formula, symmetry, case, functional, mean outward shift of the defect site's first shell of neighbours [Å], largest shift of a host atom [Å]
Ti₄Zn, I4/mmm, "neutral titanium vacancy (next to 8 Ti and 4 Zn), supercell of 25 atoms", r2SCAN, -0.019, 0.136
WRh₂Co, Ama2, "neutral tungsten antisite on the cobalt site, supercell of 32 atoms", PBEsol, 0.038, 0.056